We ran HSE06 on a KAuS3(001) slab in C2/c (3.4 Å film) and found that its ionization energy is 5.50 eV.
We ran GAM on In6Al3GaP2As8 in C2 (remark: doubtful: it includes the strain energy of another functional's geometry) and found that its ΔE_f is -0.01 eV atom⁻¹.
We ran LDA on a MgRhIn2(001) slab in Cmcm (12.6 Å film) (remark: doubtful: it includes the strain energy of another functional's geometry) and found that its specific surface energy is 1.25 J/m^2.
We ran r2SCAN on the (010) surface of WRuO4 in Cmmm (10.3 Å film) and found that its work function is 5.09 eV.
When the (10-10) face of Ti2N (dititanium nitride) in P-31m (11.8 Å film) is calculated with BEEF-vdW, the density of states within about 0.2 eV of the Fermi energy is 0.814 states/eV per atom.
We ran r2SCAN on W replacing Fe in Fe3Pt in Pm-3n (1 in 24) and found that its cell parameter a is 4.736 Å, its mean dopant–neighbour distance over the 14 closest atoms is 2.769 Å and its relative change in volume per atom is 0.808 %.
We ran PBEsol on Zn replacing Pt in Ti3Pt in Pm-3n (1 in 8) and found that its substitutional energy is 2.09 eV.
We ran HSE12s on the (100) surface of TiTa2NbC4 in I-4m2 (4.4 Å film) and found that its computed band gap is 0.00 eV.
We ran r2SCAN on a TaNb2W2Mo(100) slab in Cmmm (9.6 Å film) and found that its specific surface energy is 3.51 J/m^2.
We ran r2SCAN on Co5GaAl4 in P4/mmm and found that its mean atomic volume is 11.3 Å³/atom.
We ran LDA on WNi2Cu in P4/mmm and found that its mean atomic volume is 11.6 Å³/atom.
When a neutral Y vacancy (13-fold site) in Y5Ru4Ga in P4/mmm (40-atom cell, from the pure elements) is calculated with r2SCAN, the defect formation enthalpy ΔH_f is 3.38 eV.
When a Li2YO6I(11-20) slab in R-3 (10.3 Å film) is calculated with r2SCAN, the electron affinity (EA) is 4.94 eV.
When Ga replacing B in V5BGe3 in P63/mcm (1 in 4) is calculated with OFR2, the density of states within about 0.4 eV of the Fermi energy is 0.749 states/eV per atom.
We ran r2SCAN on Cl replacing O (4-fold site) in La2Ni2O5 in C2/c (1 in 20) and found that its net spin magnetization integrated over the cell is 7 μ_B and its largest local spin magnetic moment μ_spin is 1.545 μ_B.
We ran HSE06+D3(BJ) on neutral antisite Se on the Ge sublattice in SnGeS2Se2 in P3m1 (24-atom cell, from the pure elements) (remark: doubtful: it includes the strain energy of another functional's geometry) and found that its defect formation enthalpy ΔH_f is 1.34 eV.
We ran rVV10 on S replacing Br in NbBr2I2 in Immm (1 in 12) and found that its net spin magnetization integrated over the cell is 1 μ_B and its largest local spin magnetic moment μ_spin is 0.448 μ_B.
When W5Mo7 in P2/m is calculated with vdW-DF-cx, the density of states within about 0.4 eV of the Fermi energy is 0.589 states/eV per atom.
We ran r2SCAN+rVV10 on the (100) surface of CsHO in Pnma (11.0 Å film) and found that its ionization energy is 3.79 eV.
We ran r2SCAN on NiZnGa in P42/mmc and found that its density of states within about 0.4 eV of the Fermi energy is 0.352 states/eV per atom.
When Pd6Pt2Zn3Cd in I4mm is calculated with r2SCAN, the density ρ is 12.52 g cm⁻³, the average nearest-neighbour interatomic distance is 2.661 Å, the cell parameter a is 4.047 Å, the cell parameter along the c axis is 21.66 Å, the average distance from Zn to its 12 nearest neighbors is 2.719 Å and the average distance from Cd to its 12 nearest neighbors is 2.779 Å.
When Sn replacing Al (next to 3 As and 1 Sb) in Ga2Al3As2Sb3 in R3m (1 in 12) is calculated with PBEsol, the substitutional energy is 0.92 eV.
When Bi substituting for In in InSiTe3 in P-31m (1 in 6) is calculated with r2SCAN+rVV10, the cell parameter a is 7.118 Å, the cell parameter along the c axis is 7.282 Å, the mean dopant–neighbour distance over the 6 closest atoms is 3.128 Å and the relative change in volume per atom is 1.827 %.
When a WRh5(10-10) slab in P-62m (4.1 Å film) is calculated with HSE06, the computed band gap is 0.00 eV.